Co2IrMo (space group P4/mmm), neutral Co vacancy defect, 32-atom simulation cell by r2SCAN (remark: doubtful) => mean outward displacement of first-shell atoms from the defect site -0.018 angstrom, maximum host-atom displacement Δr_max 0.093 angstrom
Al3Co4Ge (space group Pmmm), neutral Co vacancy defect (next to 6 Al, 6 Co and 2 Ge), 32-atom simulation cell by r2SCAN (remark: doubtful) => mean outward displacement of first-shell atoms from the defect site -0.016 angstrom, maximum host-atom displacement Δr_max 0.083 angstrom
NbTi3C2N2 (space group Pm), neutral Ti vacancy defect (site 2 of 4), 32-atom simulation cell by r2SCAN => mean outward displacement of first-shell atoms from the defect site 0.088 angstrom, maximum host-atom displacement Δr_max 0.117 angstrom
Al4Ga4Se7S (space group P3m1), neutral Al vacancy defect (site 2 of 4), 48-atom simulation cell by r2SCAN+D3(BJ) => mean outward displacement of first-shell atoms from the defect site -0.658 angstrom, maximum host-atom displacement Δr_max 1.274 angstrom
Zn2Hg2S3Se (space group Pm), neutral Hg-on-Zn antisite defect (next to 2 S and 2 Se), 32-atom simulation cell by r2SCAN => mean outward displacement of first-shell atoms from the defect site 0.180 angstrom, maximum host-atom displacement Δr_max 0.203 angstrom
Al2Cu2Ni (space group R3m), neutral Cu-on-Al antisite defect (next to 6 Al and 6 Cu), 35-atom simulation cell by r2SCAN => mean outward displacement of first-shell atoms from the defect site -0.014 angstrom, maximum host-atom displacement Δr_max 0.037 angstrom
Mg2Ca6Sr (space group P4/mmm), neutral Ca vacancy defect (site 2 of 3), 36-atom simulation cell by r2SCAN => mean outward displacement of first-shell atoms from the defect site -0.048 angstrom, maximum host-atom displacement Δr_max 0.305 angstrom
Ca2IrB (space group R3m), neutral Ca vacancy (site 2 of 2), 28-atom cell by r2SCAN => mean outward displacement of first-shell atoms from the defect site 0.001 angstrom, maximum host-atom displacement Δr_max 0.084 angstrom
Al2Zn13 (space group R-3m), neutral Al-on-Zn antisite defect (9-fold site), 30-atom simulation cell by r2SCAN => mean outward displacement of first-shell atoms from the defect site 0.075 angstrom, maximum host-atom displacement Δr_max 1.321 angstrom
AgPt12Mg3 (space group P4/mmm), neutral Mg-on-Pt antisite defect (site 3 of 5), 32-atom simulation cell by r2SCAN => mean outward displacement of first-shell atoms from the defect site -0.013 angstrom, maximum host-atom displacement Δr_max 0.044 angstrom
Pb3Mn3P2TeO14 (space group P321), neutral Te-on-Pb antisite, 46-atom cell by HSE06 (remark: not the ground state) => mean outward displacement of first-shell atoms from the defect site -0.048 angstrom, maximum host-atom displacement Δr_max 1.266 angstrom
SnGaMgN3 (space group Cc), neutral Sn vacancy defect, 36-atom simulation cell by r2SCAN => mean outward displacement of first-shell atoms from the defect site 0.240 angstrom, maximum host-atom displacement Δr_max 0.258 angstrom
Cs4Rb2SbBi (space group P-6m2), neutral Sb vacancy defect, 32-atom simulation cell by r2SCAN => mean outward displacement of first-shell atoms from the defect site 0.184 angstrom, maximum host-atom displacement Δr_max 0.328 angstrom
RbCsHOCl (space group Cm), neutral H vacancy defect, 30-atom simulation cell by r2SCAN => mean outward displacement of first-shell atoms from the defect site 0.242 angstrom, maximum host-atom displacement Δr_max 0.247 angstrom
MoZrHfN3 (space group P-6m2), neutral N vacancy defect (next to 3 Hf and 3 Zr), 48-atom simulation cell by r2SCAN => mean outward displacement of first-shell atoms from the defect site 0.024 angstrom, maximum host-atom displacement Δr_max 0.037 angstrom
La2Mn3RhP4 (space group P-4m2), neutral P vacancy (next to 4 Mn), 30-atom cell by r2SCAN => mean outward displacement of first-shell atoms from the defect site -0.047 angstrom, maximum host-atom displacement Δr_max 0.347 angstrom
Al4GaN5 (space group Cm), neutral N vacancy defect (site 2 of 5), 50-atom simulation cell by HSE06 => mean outward displacement of first-shell atoms from the defect site -0.043 angstrom, maximum host-atom displacement Δr_max 0.098 angstrom
GaBNP (space group Pmc21), neutral N vacancy, 32-atom cell by r2SCAN (remark: doubtful: the result may have an error that comes from the set-up or the analysis) => mean outward displacement of first-shell atoms from the defect site 0.430 angstrom
Cr4Mo (space group I4/m), neutral Cr vacancy defect, 25-atom simulation cell by r2SCAN => mean outward displacement of first-shell atoms from the defect site -0.008 angstrom, maximum host-atom displacement Δr_max 0.063 angstrom
TiCs2Sb2 (space group Ibam), neutral Cs vacancy defect, 30-atom simulation cell by r2SCAN => mean outward displacement of first-shell atoms from the defect site -0.036 angstrom, maximum host-atom displacement Δr_max 0.309 angstrom
Sn3Ge3Si8 (space group R3m), neutral Sn vacancy (site 1 of 3), 42-atom cell by r2SCAN (remark: doubtful: a label or description may not fit the structure that was computed) => mean outward displacement of first-shell atoms from the defect site -0.767 angstrom
Ti4Zr3As4 (space group Immm), neutral Ti-on-As antisite defect (9-fold site), 33-atom simulation cell by r2SCAN => mean outward displacement of first-shell atoms from the defect site 0.072 angstrom, maximum host-atom displacement Δr_max 0.231 angstrom
CrCu7 (space group Fm-3m), neutral Cr-on-Cu antisite (next to 12 Cu), 32-atom cell by r2SCAN => mean outward displacement of first-shell atoms from the defect site 0.036 angstrom, maximum host-atom displacement Δr_max 0.036 angstrom
NiZr3Hf3Sb2 (space group P31m), neutral Zr vacancy defect, 27-atom simulation cell by r2SCAN => mean outward displacement of first-shell atoms from the defect site -0.023 angstrom, maximum host-atom displacement Δr_max 0.082 angstrom